First-principles data

formula, system, theory, remark, result
"Si₀.₅Ge₀.₅(100)-(2×1) surface, each dimer atom capped by one H", "etch step H2O2(g) → H2O (near the surface, with no covalent bond to it) + O (on its neighbour Si and a further Si), with the surface's Si-Si parted (the first reaction of H2O2 near the Ge-Si back bond of (*Si)2(*SiH)GeH), near the site: one Si atom starts bonded to Si at 2.35, Ge at 2.38, Ge at 2.40, Ge at 2.41 Å, 1.22 nm² cell", RPBE//r2SCAN+rVV10, r2SCAN+rVV10 missed its lab check on barriers; another bond may react more easily; one random arrangement of the alloy, activation barrier (from the adsorbed state) 0.73 eV; transition-state energy (relative to the separated reactants) 0.85 eV; reverse barrier 4.91 eV; overall barrier (largest rise from any state to a later one) 0.85 eV
β-Si3N4(0001) with 6.0 NH2 and 6.0 NH per nm², "reaction N-H* + SiH2(NMe2)2 → N-SiH2(NMe2)* + HNMe2 (first ligand exchange), 1.50 nm² cell", HSE06-D3(BJ)//r2SCAN+rVV10 with a CCSD(T) cluster correction, r2SCAN+rVV10 missed its lab check on barriers; a higher saddle may lie on the way, "activation barrier (from the adsorbed state) 1.28 eV; transition-state energy (relative to the separated reactants) 0.70 eV; reverse barrier (from the adsorbed products) 1.41 eV; overall barrier (largest rise from any state to a later one, desorption included) 1.28 eV"
unmodified anatase TiO₂(001), "etch step CH3Cl(g) → CH3 (on 1 O) + Cl (on 1 Ti), with the surface's Ti-O parted (CH3Cl breaking its C-Cl bond), in-plane supercell area: 1.28 nm2", ωB97M-V//r2SCAN+rVV10, "not checked against measurements; the surface is metastable, as it has a lower form", activation barrier (from the adsorbed state) 0.99 eV; transition-state energy (relative to the separated reactants) 0.40 eV; reverse barrier 1.85 eV
clean Si(001)-2×1, "reaction B(CH3)3(g) → B(CH3)2* + CH3* (dissociative adsorption; the two halves go to the two atoms of one dimer) at whichever two nearby dimer atoms give the lowest path (bare Si and bare Si), 2.36 nm² cell", HSE06-D3(BJ)//r2SCAN+rVV10, r2SCAN+rVV10 missed its lab check on barriers, activation barrier (from the adsorbed state) 0.20 eV; transition-state energy (relative to the separated reactants) -0.49 eV; reverse barrier 1.70 eV; overall barrier (largest rise from any state to a later one) 0.20 eV
amorphous SiO2 with 4.1 OH per nm², "reaction O-H* + O-Sb(OEt)2* → (O)2Sb(OEt)* + EtOH (later ligand exchange; following O-H* + Sb(OEt)3 → O-Sb(OEt)2* + EtOH; the grafted Sb is bonded to one O of the surface), 1.45 nm² cell", ωB97M-V//r2SCAN+rVV10, r2SCAN+rVV10 missed its lab check on barriers; one patch of a glass that a learned potential made, "activation barrier 0.81 eV; reverse barrier (from the adsorbed products) 0.15 eV; overall barrier (largest rise from any state to a later one, desorption included) 0.81 eV"
hydrogen-terminated germanium (111) with one Ge-H bond per top-layer atom, "etch step (*Ge)SiBr3 + HF(g) → *GeH + SiBr3F(g) (HF breaking the last Si-Ge back bond), lateral cell size: 1.25 nm²", rev-vdW-DF2//r2SCAN+rVV10, r2SCAN+rVV10 missed its lab check on barriers, activation barrier (from the adsorbed state) 1.77 eV; transition-state energy (relative to the separated reactants) 1.56 eV; reverse barrier (from the adsorbed products) 2.35 eV
"AlN (101̄0) surface, NH₂:Al = 1:1 and H:N = 1:1 in the top layer, NH₂ on Al and H on N", "reaction N-H* + N-Ta(NH2)4* → (N)2Ta(NH2)3* + NH3 (condensation; following N-H* + TaCl5 → N-TaCl4* + HCl and then N-TaCl4* + NH3 → N-TaCl3(NH2)* + HCl and then N-TaCl3(NH2)* + NH3 → N-TaCl2(NH2)2* + HCl and then N-TaCl2(NH2)2* + NH3 → N-TaCl(NH2)3* + HCl and then N-TaCl(NH2)3* + NH3 → N-Ta(NH2)4* + HCl; the grafted Ta is bonded to one N of the surface), 0.93 nm² simulation cell", HSE06-D3(BJ)//r2SCAN+rVV10, "not checked against measurements; a surface group had already gained or lost an atom, unlike in the equation; the starting fragment isn't quite the equation's", activation barrier (from an intermediate) 0.55 eV; reverse barrier (from an intermediate) 0.55 eV
amorphous InGaZnO₄ with an areal OH density of 6.9 groups/nm², "reaction O-H* + SiMe3(NMe2) → O-SiMe3* + HNMe2 (first ligand exchange), 1.16 nm² simulation cell", rev-vdW-DF2//r2SCAN+rVV10, r2SCAN+rVV10 missed its lab check on barriers; one patch of a glass that a learned potential made, activation barrier (largest rise from a minimum to a saddle) 0.60 eV; transition-state energy (relative to the separated reactants) -0.29 eV; reverse barrier (largest rise from a minimum to a saddle) 1.02 eV
pristine NiO(100) surface, "etch step SF6(g) → 2 F (each on 1 Ni) + SF4 (on 1 Ni), where the SF4 is held only through its F, with no bond from its S to the surface (SF6 breaking its S-F bond), in-plane supercell area: 1.38 nm2", RPBE//r2SCAN+rVV10, not checked against measurements; a barrierless path may exist; a spin crossing wasn't calculated; a structure isn't fully relaxed; its electronic state is in doubt; no Hubbard U, activation barrier (from the adsorbed state) 0.17 eV; transition-state energy (relative to the separated reactants) 0.45 eV; reverse barrier 1.74 eV; overall barrier (largest rise from any state to a later one) 0.45 eV
InF3(01-12), "ligand transfer F* + SiCl(CH3)3 → Cl* + SiF(CH3)3, which hands Cl to a top In atom (originally bonded to 6 F), 1.17 nm² cell", HSE06-D3(BJ)//r2SCAN+rVV10, r2SCAN+rVV10 missed its lab check on barriers, activation barrier (from the adsorbed state) 0.26 eV; transition-state energy (relative to the separated reactants) -0.18 eV; reverse barrier (from the adsorbed products) 1.13 eV
amorphous As2Se3, "reaction As-Se + NH3 → As-NH2 + H-Se of one molecule with one As-Se bond, at one 2.41 Å bond picked as typical, with the attacked As bonded to 3 Se, and the leaving Se to 2 As at an angle of 94° to the bond", PBE0-D3(BJ) on r2SCAN+rVV10 geometries, "barely checked against measurements; a learned potential made the glass; other bonds change too; probably about 0.2 eV too low, to judge by coupled cluster on molecules; includes the molecule's move from another atom, where it may react more easily; a higher saddle may lie on the way", activation barrier (from the molecule's lowest state beside the bond) 1.91 eV
otherwise bare GaP(110), "reaction PHC(CH3)3* → PH* + H* + CH2C(CH3)2(g) (β-hydride elimination; the group's β H atom goes to a surface P atom that is bonded to its site) at two bonded surface atoms (Ga-PHC(CH3)3 and P-H), 1.25 nm² simulation cell", RPBE//r2SCAN+rVV10, not checked against measurements, activation barrier 2.88 eV; reverse barrier (from the adsorbed products) 1.60 eV
HfSiO₄ in the amorphous state, "reaction Hf-O + CH3OH → Hf-OCH3 + H-O of one molecule with one Hf-O bond, at the bond with the most stable TS found", r2SCAN+rVV10, "barely checked against measurements; a learned potential made the glass; probably about 0.2 eV too low, to judge by coupled cluster on molecules; the search is unsure in glasses with a metal; includes the molecule's move from another atom, where it may react more easily", activation barrier (from the molecule's lowest state beside the bond) 0.35 eV
hydroxylated bixbyite In₂O₃(111) (3.4 bridging OH nm⁻²), "reaction O-H* + InBr3 → O-InBr2* + HBr (first ligand exchange), 1.78 nm² simulation cell", RPBE//r2SCAN+rVV10, r2SCAN+rVV10 missed its lab check on barriers; the saddle may be that of another motion, "activation barrier (from the adsorbed state) 1.37 eV; transition-state energy (relative to the separated reactants) 0.61 eV; reverse barrier (from an intermediate) 0.25 eV; overall barrier (largest rise from any state to a later one, desorption included) 1.37 eV"
In-adatom-stabilized clean InN(0001)-(2×2) surface, "reaction CH4(g) → CH3* + H* (dissociative adsorption; CH3 goes to the In rest atom and H to the In adatom) at an adatom and the nearest rest atom (bare In and bare In), 1.30 nm² simulation cell", RPBE//r2SCAN+rVV10, r2SCAN+rVV10 missed its lab check on barriers; its electronic state is in doubt; the path was followed in a higher electronic state; the surface has already gained unpaired spins, activation barrier (from the adsorbed state) 1.87 eV; overall barrier (largest rise from any state to a later one) 2.04 eV
α-Al₂O₃(0001) hydroxylated to 15.3 bridging OH/nm², "reaction O-InMe2* + H2O → O-InMe(OH)* + CH4 (co-reactant's ligand exchange; following O-H* + InMe3 → O-InMe2* + CH4; the grafted In is bonded to one O and one OH of the surface), computational cell spanning 1.37 nm^2", RPBE//r2SCAN+rVV10, r2SCAN+rVV10 missed its lab check on barriers, activation barrier (from the adsorbed state) 0.99 eV; transition-state energy (relative to the separated reactants) 0.71 eV; reverse barrier (from the adsorbed products) 1.38 eV